Calculated properties

Formula  Case  Theory  Remark  Result
stack of h-BN on monolayer MoS2  int. 1  HISS  the same calculation in HSE06 missed its lab check  valence band offset (VBM of monolayer MoS2 less that of h-BN) 0.67 eV; conduction band offset (CBM of h-BN less that of monolayer MoS2) 3.43 eV
α-quartz SiO<sub>2</sub>  Au incorporated on the Si sublattice (AuSi), charge -2, spin 1/2, about C1 symmetry, nucleus: Au with 4 O at 1.97 to 2.38 Å, part of the defect and with the most spin  r²SCAN on HSE06 geometries  transition-metal guests' couplings missed their lab check; the orbital term is left out, and may be large  isotropic hyperfine parameter a for ¹⁹⁷Au 514 MHz; ¹⁹⁷Au anisotropic hyperfine coupling b (A<sub>∥</sub> = a + 2b) 16.2 MHz
Nd in place of Al at the 180° domain wall on (11-20) in wurtzite AlN  the armchair inversion boundary, charge 0, one defect per 107 Å² of wall, wall moving held flat  LDA on r²SCAN+rVV10 geometries  not checked against measurements  barrier to the wall stepping through the defect in the more favourable direction 1.761 eV; E<sub>a</sub> for the wall step through the defect, harder direction 1.761 eV; E<sub>a</sub> for domain-wall motion past the defect (overall, easy direction) 2.103 eV; overall energy barrier for the domain wall to pass the defect, harder direction 2.104 eV; ΔE‡ for motion of the undefected domain wall, same area of wall 1.946 eV
gas-phase dissociative electron attachment e⁻ + TiCl3(OiPr) → TiCl3⁻ + OiPr  -  r²SCAN-D4//ωB97X-D3(BJ)  not checked against measurements  reaction threshold energy from thermochemistry at 0 K 2.46 eV
the reaction Mo(CH2CHCHCH2)3(g) + 2 H2(g) → Mo(s) + CH2CHCHCH2(g) + 4 C2H4(g)  -  rev-vdW-DF2  this method missed its lab check, putting depositions too far uphill  reaction energy without zero-point or thermal corrections 0.27 eV; reaction Gibbs energy at 200 °C with all gaseous species at partial pressures of 1 bar -1.76 eV; reaction Gibbs energy at 300 °C with all gaseous species at partial pressures of 1 bar -2.21 eV; reaction Gibbs energy at 400 °C with all gaseous species at partial pressures of 1 bar -2.65 eV
180-degree domain wall lying in (010) in ferroelectric Pca21 ZrO<sub>2</sub>  with the tetragonal pattern reversed and the polar layers in register, which is locally Pbca, strained across the polar axis by 0% along a and -1.5% along b  r²SCAN+rVV10  not checked against measurements  computed energy band gap (of a single domain, on the supercell's k-mesh) 4.38 eV; computed energy band gap (with the walls, on the supercell's k-mesh) 4.34 eV; valence band maximum relative to that of a single domain -0.01 eV; ΔE<sub>CBM</sub> (vs. single domain) -0.04 eV
a single Si adatom on Si(111), with one H on each top Si atom  -  transition-state theory on rev-vdW-DF2  the same calculation in r2SCAN+rVV10 missed its lab check on barriers; it has partly or wholly broken a bond of the surface; the prefactor is assumed, and may be tenfold off  Γ<sub>hop</sub> per path in the easiest direction at 25 °C 6.5e-08 s⁻¹; Γ<sub>hop</sub> per path in the easiest direction at 100 °C 0.00084 s⁻¹; Γ<sub>hop</sub> per path in the easiest direction at 250 °C 45 s⁻¹; Γ<sub>hop</sub> per path in the easiest direction at 400 °C 20000 s⁻¹
Zr(NEtMe)4 adsorbed on bare C54-TiSi2(001)  coverage 0.64 per nm², intact  rev-vdW-DF2  not checked against measurements; the thin slab distorts; the surface is metastable, as it has a lower form; a bond of the surface opens  adsorption energy, negative when adsorption is favourable -3.08 eV
gaseous Mo(NMe2)2  name: bis(dimethylamido)molybdenum  r²SCAN-D4//ωB97X-D3(BJ)  not checked against measurements  vertical ionization potential 6.36 eV; adiabatic ionization energy 5.69 eV; vertical electron affinity 0.17 eV; EA_adiab 0.26 eV; vertical photodetachment energy of the anion 0.23 eV
zinc-blende BN  H incorporated on the N sublattice (HN), net charge: +1, unpaired electrons: 1, free-carrier scattering omitted  PBEsol (partly with r²SCAN force constants) + T-matrix and Boltzmann transport  the same calculation in r2SCAN missed its lab check on dopants that give free carriers; the defect's scattering is probably a little low; leaves out scattering by the defect's spin or reorientation; from a small supercell, whose images affect the defect strongly  n<sub>defect</sub> for a 10% reduction in κ<sub>L</sub> at 300 K 2.8e+18 cm⁻³; n<sub>defect</sub> for a 50% reduction in κ<sub>L</sub> at 300 K 4.1e+19 cm⁻³
slab model of the orthorhombic Pca21 Hf<sub>0.5</sub>Zr<sub>0.5</sub>O<sub>2</sub> (001) surface (free-standing, 8 cation layers)  polar c axis, layer-by-layer Hf/Zr ordering, coverage of 2 H<sub>2</sub>O on each face with 1 H⁺ relocated from the positive to the negative face, both per 26 Å²  r²SCAN on r²SCAN+rVV10 geometries  not checked against measurements  γ<sub>surf</sub> (mean of both faces, relative to the crystal and free H2O at 0 K) -0.23 J m-2; total energy referenced to the bulk monoclinic (P21/c) crystal and isolated H<sub>2</sub>O molecules at T = 0 K 7.8 meV per cation; bulk energy of the parent phase with respect to monoclinic P21/c bulk 55.3 meV per cation
Si–Si bond rupture in aqueous medium with F⁻ as the etching species (silicon represented by the cluster SiH<sub>2</sub>(OH)–Si(SiH<sub>3</sub>)<sub>3</sub>)  1 M etchant, 3 more waters treated explicitly, associative channel  LC-ωPBE-D3(BJ)/SMD//B3LYP-D4  this method missed its lab check  G<sub>rel</sub> of the product complex (25 °C, reference: infinitely separated reactants) -34.1 kJ mol⁻¹